First-principles data

We ran MACE-MPA-0 (machine-learned potential) on Mg2 O4 Sn1 Zn1 (C2/m) and found that its atomic volume is 11.9 Å³/atom. When Co3 Ni1 (P-6m2) (at 4 gigapascals) is calculated with mTASK, the calculated bandgap is 0.00 eV.